## 4H-SiC, complex formed by C on the Si site and N at the C position (C_{Si}–N_{C}), 4H polytype, charge 0, Cs symmetry, local vibrational mode: the 2nd highest of 3, mostly of atoms other than the defect's C and N, in a phonon gap
PBEsol at r2SCAN's lattice results
remark: its lab check passed, but had no case like this
harmonic wavenumber: 698 cm-1

## wurtzite BeO in P6_3mc, no. 186, complex formed by B at the Be position and B at the Be position (B_{Be}–B_{Be}), charge 0, C1 symmetry, local vibrational mode: the highest of 2, mainly a stretch of O-B
r²SCAN results
remark: its lab check passed, but had no case like this
harmonic wavenumber: 1211 cm-1
harmonic wavenumber (¹⁰B in place of ¹¹B at both of the defect's B): 1248 cm-1
harmonic wavenumber (¹⁸O in place of ¹⁶O at an O 1.40 Å from the defect's B): 1192 cm-1

## hydroxylated α-Al2O3(0001), with 15.3 bridging OH per nm², band of the Mo-F stretch of F bonded to Mo (the higher in wavenumber of 2 such; one mode per cell) at the reacting site before the step O-H* + O-MoF5* → (O)2MoF4* + HF (earlier: MoF6 binds at O-H and loses F as HF), 1.4 nm² cell
r2SCAN+rVV10 results
remark: such values missed their lab check in r2SCAN+rVV10
harmonic wavenumber: 675 cm-1

## OH-terminated amorphous SiO2 (4.1 OH nm⁻²), band of the bend of OH bonded to Si (mixed with the Si-O stretch of OH bonded to Si; motion of the slab's own bonds; the lower in wavenumber of 2 such; one mode per cell) at the reacting site after the step O-H* + Si(nPr)(OMe)3 → O-Si(OMe)3* + C3H8, cell area 1.5 nm²
PBEsol results
remark: such values missed their lab check in r2SCAN+rVV10; one small patch, and a learned potential made the glass; the product may have lower forms
harmonic wavenumber: 1071 cm-1